Computed values

CsAgSi2 in P42/mmc, No. 131 by r2SCAN -> electron effective mass 0.29 m_e
Ac4N2Se3 in C2/m, No. 12 by TASK -> electron effective mass 0.64 m_e
SrInSiH in P3m1 by MGGAC -> electron effective mass 0.28 m_e
Tl2PtBr2Cl4 in I4/mmm, No. 139 by PBEsol -> electron effective mass 0.50 m_e